{"compound": "single Ta adatom on the Au(111) surface", "method": "RPBE", "remark": "the same calculation in r2SCAN+rVV10 missed its lab check on metal adatoms; the adatom is metastable, as it's lower once it enters or rearranges the surface", "adsorption energy relative to the free atom (negative = bound) [eV]": -3.804}
{"compound": "surface reaction H2O_ads → OH_ads + H_ads on Rh(211) with 2.8 × 10¹⁴ cm⁻² of preadsorbed CH2CHCH2", "system": "simulation cell of 1.07 nm² in the surface plane", "method": "harmonic transition-state theory on r2SCAN+rVV10//rev-vdW-DF2", "remark": "the same calculation in rev-vdW-DF2 missed its lab check on clean surfaces' barriers; any barrier to entering the layer is left out; the slab's lower magnetic state isn't used", "log10 of the reactive sticking coefficient at 300 °C, neglecting site blocking by the layer": -3.1}